DFT results

PBE+D3(BJ) run on Ga4TeSeS2 [P3m1], +0.8% biaxial strain in the (0001) plane (remark: doubtful: the gap is so narrow that the bands may be inverted) finished: direction-averaged hole mass m_h (harmonic mean) = 0.250 m_e
DFT (PBEsol) run on orthorhombic calcium titanium oxide [No. 62], (001) in-plane biaxial strain of +2% finished: direction-averaged hole mass m_h (harmonic mean) = 1.896 m_e, energy difference ΔE with respect to the unstrained lattice = 8.974 meV/atom, average in-plane normal stress (+ tensile, − compressive) = 6.434 GPa